First-principles data

KAc2(IO6)(O2) (space group P2/m) / r²SCAN / electron effective mass for density of states calculations 0.86 m₀ / NC (300 K) 2e+19 per cm³ / spacing of the two lowest CBs 2.16 eV / hole effective mass 3.5 m₀ / mh* (DOS) 3.8 m₀ / effective density of states in the valence band at 300 K 1.9e+20 per cm³
chalcopyrite-type CuPN2 / r²SCAN / electron effective mass for density of states calculations 0.42 m₀ / NC (300 K) 6.9e+18 per cm³ / spacing of the two lowest CBs 0.25 eV / hole effective mass 3.7 m₀ / mh* (DOS) 7.8 m₀ / effective density of states in the valence band at 300 K 5.5e+20 per cm³
C18H22CuN4O6 (space group P-1) / r2SCAN+rVV10 / electron effective mass for density of states calculations 12 m₀ / NC (300 K) 1.1e+21 per cm³ / energy offset of the next same-spin conduction band 0.85 eV / E_CBM(opposite spin) − E_CBM 0.86 eV / mh* (DOS) 13 m₀ / effective density of states in the valence band at 300 K 1.2e+21 per cm³
Tl2Mn2TiSe4 (space group C2/m) / r²SCAN / electron effective mass for density of states calculations 2.3 m₀ / NC (300 K) 8.8e+19 per cm³ / energy offset of the next same-spin conduction band 0.11 eV / hole effective mass 2.4 m₀ / mh* (DOS) 5.8 m₀ / effective density of states in the valence band at 300 K 3.5e+20 per cm³
CuI-V / r2SCAN+rVV10 / electron effective mass for density of states calculations 0.23 m₀ / NC (300 K) 2.8e+18 per cm³ / spacing of the two lowest CBs 1.31 eV / hole effective mass 0.76 m₀ / mh* (DOS) 1.9 m₀ / effective density of states in the valence band at 300 K 6.6e+19 per cm³; vs experiment: CuI (F-43m): hole mass = 1.4 m_e (from emission band temperature shift, exciton-electron collision emission)
Cl6 Nb1 Tl1 (space group C2/c) / r2SCAN+rVV10 / electron effective mass for density of states calculations 1.7 m₀ / NC (300 K) 5.8e+19 per cm³ / spacing of the two lowest CBs 0.12 eV / hole effective mass 5.8 m₀ / mh* (DOS) 14 m₀ / effective density of states in the valence band at 300 K 1.3e+21 per cm³
Ac1 Ir1 O6 Pd1 (space group P-31c) / r²SCAN / electron effective mass for density of states calculations 11 m₀ / NC (300 K) 9.3e+20 per cm³ / energy offset of the next same-spin conduction band 0.00 eV / hole effective mass 14 m₀ / mh* (DOS) 15 m₀ / effective density of states in the valence band at 300 K 1.4e+21 per cm³
Ba1 Cs2 F6 Sr1 (space group P21/c) / r²SCAN / electron effective mass for density of states calculations 0.48 m₀ / NC (300 K) 8.4e+18 per cm³ / spacing of the two lowest CBs 1.24 eV / hole effective mass 3.7 m₀ / mh* (DOS) 19 m₀ / effective density of states in the valence band at 300 K 2e+21 per cm³